HfO2 (space group Pca21) (polar orthorhombic cell, lattice parameters b < c < a, shear along [001] on (110), other stresses fully relaxed) was studied in PBEsol (remark: not checked against measurements; the functionals may not fail in the same way), where its engineering shear strain at peak shear stress equals 9.6 %.
the reaction cyclo[C(CH2CH3)CH2CH2CHCH]* → EtCpH* + H* on Rh(100) (EtCpH: 1-ethylcyclopentadiene) was studied in r2SCAN+rVV10//rev-vdW-DF2 (remark: not checked against measurements), where its energy of reaction with all species adsorbed separately equals -0.53 eV.
the IrO2/o-Hf0.5Zr0.5O2/IrO2 stack in short circuit ((001)-oriented Pca2_1 film, O-terminated (100) electrodes) (8 cation planes thick, ordered alloy, rutile IrO2 strained to fit the film, abrupt single-domain model, polarization counted from cubic fluorite, with 1 O added for each outermost cation at its top interface) was studied in PBEsol with a finer k-mesh on r2SCAN+rVV10 geometries (remark: not checked against measurements), where its up-polarity energy with respect to down polarity equals -1.06 J/m².
Within LDA on rescaled PBEsol geometries, the crystal surface cut parallel to the (11 -1 1) plane of Pt (space group Fm-3m) (non-reconstructed, misoriented from the (100) plane) (remark: not checked against measurements) is found to have an electron work function of 5.98 eV.
Within transition-state theory with Eckart tunneling on PW6B95-D3(BJ)//ωB97X-D3(BJ), the gas-phase ligand exchange SiH(CH3)3 + GeH4 → SiH2(CH3)2 + GeH3CH3 (remark: not checked against measurements) is found to have a log10 k at 100 °C (high-pressure limit, k in cm³ molecule⁻¹ s⁻¹) of -57.8, a log10 k at 200 °C (high-pressure limit, k in cm³ molecule⁻¹ s⁻¹) of -48.4, a log10 k at 300 °C (high-pressure limit, k in cm³ molecule⁻¹ s⁻¹) of -42.3 and a log10 k at 400 °C (high-pressure limit, k in cm³ molecule⁻¹ s⁻¹) of -37.9.
Within rev-vdW-DF2//r2SCAN+rVV10, the etch step (*O)3SiCl + HF(g) + HF(g) → (*O)2SiClF + *OH + HF(g) (HF breaking the Si-O back bond, with a second HF as the proton's relay) on α-cristobalite SiO2(101) surface with a coverage of 4.9 Cl/nm² (1.63 nm² surface cell) (remark: r2SCAN+rVV10 missed its lab check on barriers) is found to have a reaction barrier measured from the adsorbed initial state of 1.02 eV, an energy of the transition state with respect to the infinitely separated reactants of 0.46 eV and a reverse activation energy from an intermediate of 0.07 eV.
Within PBEsol, Fe_6/β-Si3N4(10-10) with surface NH2 and NH densities of 4.5 and 4.5 nm⁻², respectively (minimum-energy configuration found, non-reacted with the surface) (remark: the same calculation in r2SCAN+rVV10 missed its lab check) is found to have an E/atom above the bulk metal of 2.09 eV and a binding energy per atom relative to free atoms (positive = bound) of 3.57 eV.
Within LAK on r2SCAN geometries, an O atom (neighbours Ga at 1.81 Å (which has 4 O), Ga at 1.83 Å (4 O), Zn at 1.93 Å (4 O); 2.66 Å from the defect) at interstitial H (charge -1; as H on metal; nearest metals In at 1.8 Å, In at 2.2 Å, Ga at 2.7 Å, Zn at 2.8 Å and Ga at 2.9 Å) in amorphous multicomponent oxide with In, Ga and Zn cations in a mole ratio of 2:1:2 (remark: such values missed their lab check; a learned potential made the glass; usually not the lowest form at this charge) is found to have an oxygen-17 quadrupolar coupling C_Q of 4.81 MHz and an asymmetry parameter η of the electric field gradient tensor of 0.08.
Within HSE06-D3(BJ)//r2SCAN+rVV10, the reaction Cr(CH3)2* + F* + CH4(g) → Cr(CH3)3* + HF(g) at a top Cr atom (originally bonded to 5 F) on (01-12) CrF3 at the fivefold site (1.27 nm² surface cell) (remark: not checked against measurements; a state may be metastable; includes a rearrangement of the surface) is found to have a reaction energy of the ligand's uptake of 3.52 eV.
Within rev-vdW-DF2, COOH(ads) → CO(ads) + OH(ads) on mixed-terminated (Si/Ti) Ti5Si3(0001) (remark: the program warned about an electronic state) is found to have a stretched C-O bond length in the TS geometry (bond breaking) of 1.80 angstrom, a magnitude of the imaginary frequency at the transition state in the rigid-slab approximation of 357 1/cm, a q_ads(TS), net Bader charge of -1.39 e and a zero-point vibrational energy correction to the forward reaction barrier of -0.05 eV.
An O atom (neighbours Ga at 1.94 Å (which has 5 O), Zn at 2.04 Å (4 O), Zn at 2.13 Å (4 O), In at 2.16 Å (4 O); 2.65 Å from the defect) at an O vacancy (charge 0; the missing O was bonded to 3 In and 1 Zn; nearest metals In at 1.8 Å, In at 2.0 Å, Zn at 2.1 Å, In at 2.6 Å and Ga at 3.3 Å) in amorphous In-Ga-Zn oxide (In:Ga:Zn = 2:1:1) (1 eV broadening, energy scale calibrated to ZnO's measured peak) was studied in LAK with a full core hole on r2SCAN geometries (remark: not checked against measurements; a learned potential made the glass), where its oxygen K-edge photoabsorption cross section at peak 1 of 4 equals 0.99 Mb, its absolute height of the 2nd of 4 peaks in the oxygen K-edge absorption spectrum equals 0.72 Mb, its O K-edge XANES intensity at the top of peak 3 of 4 (as a cross section) equals 0.44 Mb and its maximum cross-section of the 4th of 4 peaks in the O K-edge absorption spectrum equals 0.58 Mb.
Within PBEsol, layered hexagonal phase of ZnO with a calcium cation fraction of 25%, constrained to stay flat (lattice-matched in plane to wurtzite (0001), biaxially strained by -3%, one SQS supercell (Zn36Ca12O48)) (remark: not checked against measurements) is found to have a lattice parameter a of 3.264 angstrom and a lattice constant c of 5.643 angstrom.
Within r2SCAN+rVV10, an antiparallel CdI2-type PbBr2 bilayer sliding from AbC AcB to AbC BaC stacking (site order: bottom to top, uppercase = anion) is found to have a lattice constant (fixed at the monolayer value) of 4.375 angstrom.
Within r2SCAN, Zn on Hf's site near the interface of amorphous HfO2 on amorphous InGaZnO4 (2.6 Å into the amorphous HfO2 from interface 2, at a site bonded to 6 O, Fermi level at the VBM of amorphous InGaZnO4, against hcp Zn and hcp Hf) (remark: one site in one model; includes a wider rearrangement of the stack; not converged with the cell's size; not checked against measurements) is found to have a formation energy, charge state +1 of 8.40 eV.
substrate-free 1L 2H-MoTe2 containing an intralayer Pt interstitial was studied in HSE06 (remark: a hybrid suits the metal reservoir poorly; not checked against measurements), where its formation energy for charge state q = 0, with μ_Pt from face-centered cubic Pt equals 1.65 eV.
a single Ni adatom on Ti(0001) under 1.5% of biaxial tension was studied in r2SCAN+rVV10 (remark: this method missed its lab check on metal adatoms; the adatom is metastable, as it's lower once it enters or rearranges the surface), where its adsorption energy referenced to the isolated gas-phase atom (negative if bound) equals -4.462 eV.
Y-site Ni in cubic Y2O3 (space group Ia-3) (on Y bonded to 6 O at 2.28 Å on average, magnetization 2 μB per cell at charge -1 and 1 μB per cell at charge -2, not the lowest-energy form at charge -1) was studied in DD-r2SCAN + one-dimensional multiphonon theory with HSE06 coupling (remark: one vibration describes it poorly; a real capture probably passes through an excited state; such values missed their lab check badly, and real capture can be far faster), where its σn (direct multiphonon, 300 K, q = -1) equals 2.1e-18 cm².
A Ga atom (bonded to 4 O at 1.80 to 1.87 Å; 2.0 Å from the defect's centre; 5.2 Å into the amorphous InGa3Zn2O8 from the interface) at an O vacancy (charge +2; 6.5 Å into the amorphous InGa3Zn2O8 from the interface) in a stack of amorphous Al2O3 on amorphous InGa3Zn2O8 was studied in HSE06 ΔSCF (remark: atoms' shifts narrowly missed their lab check; one small model of the interface; includes a wider rearrangement of the stack; atoms move off their sites), where its Ga 2p core-level shift with respect to the mean binding energy in the interior of a-InGa3Zn2O8 without the defect equals 0.97 eV.
Within B3LYP-D4/C-PCM, the second intermediate in the aqueous oxidation of the Si-Si bond of Si(OH)2-Si on an edge of a ten-atom cage cut from silicon and capped with H, as on a (100) face (a cluster model of silicon) by H2O2 with F⁻ (3 further explicit waters, etchant at 1 mol/L, its parts already together, multistep oxidation; at this point: with the bond broken and a new group on the center) is found to have a Si(central)–Si(leaving) bond length of 4.310 angstrom, an interatomic distance between Si and F in the new bond of 1.626 angstrom and a ∠(new bond, bond to LG) of 136 °.
An In atom (bonded to 5 O; to 6 O without the defect; 2.04 Å from the defect) at an O vacancy (charge 0; the missing O was bonded to 1 In, 1 Ga and 2 Zn; nearest metals Zn at 1.6 Å, Zn at 1.6 Å, In at 2.0 Å, Ga at 2.3 Å and Zn at 3.3 Å) in amorphous multicomponent oxide with In, Ga and Zn cations in a mole ratio of 2:1:3 was studied in r2SCAN (remark: not checked against measurements; a learned potential made the glass; with the core hole its sign may differ), where its initial-state In 1s core-level shift (CLS) from the mean In binding energy in the defect-free film equals -0.24 eV and its change in the atom's initial-state In 1s binding energy on introducing the defect equals 0.51 eV.
Within r2SCAN, La-site Sn in A-type La2O3 (net spin moment: 0 μB for charge +1, 1 μB for charge 0, metastable defect configuration for charge +1) (remark: one charge is never the lowest (negative U)) is found to have a mass-weighted atomic displacement between the relaxed +1 and 0 charge states of 3.34 amu^½ Å and a maximum atomic displacement between charge states +1 and 0 of 0.18 angstrom.
Within B3LYP-D4/C-PCM, H3O⁺-mediated Hf–O bond hydrolysis in Hf(OH)3–OHf(OH)3 (HfO2 cluster model) in aqueous solution (2 more waters included explicitly, 1 mol dm⁻³ etchant, proceeds by hydrolysis) (remark: this method missed its lab check; the metal has fewer neighbors than in many solids, so may react far more easily than its film; the metal may hold too few waters; ωB97M-V's barriers on metals are below measured ones; forms with a further bridge, which can be much lower, were left out) is found to have a rise in G at 25 °C evaluated between the same two points as the ωB97M-V barrier of 48.7 kJ/mol.
pristine p(2×2)-reconstructed Si0.5Ge0.5(100) slab with tilted dimers after HF adsorption at 0.8 per nm² (1.23 nm² surface cell) was studied in r2SCAN+rVV10 (remark: one random arrangement of the alloy), where its mean Bader charge before modification of surface Si bonded to 1 F of the added atoms equals 0.21 e, its avg. Bader partial charge, surface Si carrying 1 added F, after modification equals 1.12 e, its average initial length of the Si–Ge back bonds left unbroken by the modification, for surface Si atoms that bond to 1 added F equals 2.392 angstrom and its mean interatomic distance along intact Si–Ge back bonds in the modified surface, for surface Si binding 1 added F equals 2.414 angstrom.
An O atom (bonded to 1 Ga and 2 Zn; 3.40 Å from the defect) at an O vacancy (charge 0; the missing O was bonded to 2 Ga and 1 Zn; nearest metals Ga at 1.3 Å, Ga at 1.5 Å, Zn at 2.6 Å, Zn at 3.1 Å and Zn at 3.1 Å) in a-GaZnO (Ga:Zn = 1:5) was studied in r2SCAN (remark: such values missed their lab check; a learned potential made the glass), where its oxygen-17 quadrupolar coupling C_Q equals 4.04 MHz and its asymmetry parameter η of the electric field gradient tensor equals 0.49.
Within HSE06//r2SCAN+rVV10, atomic O on a single HfS2 sheet (1T polytype, isolated adatom) (remark: the same calculation in r2SCAN+rVV10 missed its lab check on barriers; the adatom is metastable, as it's lower once it enters or rearranges the surface; it may sink or react before it hops) is found to have an activation energy for adatom hopping along the easiest direction of 1.578 eV.
A Ga atom (bonded to 4 O at 1.83 to 1.87 Å) (the 3rd highest in coupling of 3 such) in a-GaZnO (Ga:Zn = 1:2) (quenched, defect-free, sample ID 5) was studied in LAK on r2SCAN geometries (remark: such values missed their lab check; a learned potential made the glass; the sign means little, as η is near 1), where its ⁷¹Ga quadrupole coupling constant (C_Q) equals -8.7 MHz.
Within r2SCAN on r2SCAN+rVV10 geometries, a vacuum-separated HfO2 (010) slab containing 6 cation planes and constructed from the non-centrosymmetric orthorhombic structure (space group Pca2_1) (polar axis c, 2×1 cell, bare, doped with 2 Gd for Hf and 1 O vacancy per 53 Å² cell, dopants in the outermost cation layer at the face with the higher vacuum level before doping) (remark: the same calculation in r2SCAN+rVV10 missed its lab check; includes the doped film's leaving its phase with the dopants in the middle) is found to have an energy of segregation from the middle of the film (negative if exothermic) of 0.244 eV per Gd.
Within ωB97M-V//ωB97X-D3(BJ), the gas-phase reaction Ru(dmbd)(CO)2 + Si(OH)(NH2)3 → RuH(OSi(NH2)3)(dmbd)(CO)2 (second reactant: a molecular model of a silanol on nitride; surface modeled: silicon nitride; dmbd: 2,3-dimethylbutadiene) (remark: not checked against measurements; the new group bends back onto the metal, which a surface may not allow) is found to have a ΔHr(T = 298 K) of -67.6 kJ/mol, a reaction Gibbs energy ΔrG at 100 °C and 1 bar of 10.3 kJ/mol, a reaction Gibbs energy ΔrG at 200 °C and 1 bar of 32.1 kJ/mol, a reaction Gibbs energy ΔrG at 300 °C and 1 bar of 53.9 kJ/mol and a reaction Gibbs energy ΔrG at 400 °C and 1 bar of 75.7 kJ/mol.
Within rev-vdW-DF2, N out-diffusion at the Ru(10-10) surface (10.1 nitrogen adatoms per square nanometer (7 per cell), all left on the surface but the most weakly bound, which reaches its best buried site no deeper than 2.15 Å from its best site 2.15 to 4.3 Å down) (remark: not checked against measurements; the saddle leads to a state with another adatom moved) is found to have an effective barrier for the overall process, ZPE not included of 1.08 eV, a change in the energy barrier on including zero-point energy of 0.01 eV and a kinetic prefactor (300 °C) of 5.5e+12 s⁻¹.
perovskite BaZrO3 with 2 substitutional Na_Ba and 1 V_O in 8 formula units (lowest-energy configuration found, zero stress, Pmm2, pseudocubic axes a ≤ b ≤ c) was studied in PBEsol on r2SCAN+rVV10 geometries (remark: not checked against measurements), where its average Born effective charge of Ba along the a axis equals 2.56 e, its average Born effective charge of Ba along the b axis equals 2.68 e, its ⟨Z*cc⟩ of Ba equals 2.74 e, its average Born effective charge of Na along the a axis equals 1.26 e, its average Born effective charge of Na along the b axis equals 1.11 e and its ⟨Z*cc⟩ of Na equals 1.25 e.
Within HSE06 ΔSCF on r2SCAN+rVV10 geometries, an N atom (in C8H24N4Ta; bonded to 2 C and Ta; one of 2 alike) of reacted Ta(NMe2)5 (split into C8H24N4Ta (on Al and N) and C2H6N (on Al)) on bare AlN(10-10) surface (θ = 0.59 nm⁻²) (remark: not checked against measurements; other products may be lower) is found to have a ΔBE(N 1s) referenced to N with 2 C neighbors and one Ta neighbor in gaseous Ta(NMe2)5, 5-atom average of 1.54 eV.
A complex of Ga-site Fe and N-site P in α-GaN (charge 0, spin 5/2, about C3v symmetry, nucleus: Ga with 4 N at 1.94 to 1.96 Å, 3.22 Å from the atom with the most spin, mean of 6 alike) was studied in HSE06, where its ⁶⁹Ga quadrupole coupling constant equals 4.61 MHz, its ηQ equals 0.30, its Voronoi atomic spin population ρ equals 0.009 electrons, its net s-electron spin within the atom's projector augmented-wave sphere equals 0.002 electrons, its PAW-sphere p spin population of the atom equals 0.004 electrons and its d-projected spin magnetization within the atom's PAW sphere equals 0.004 electrons.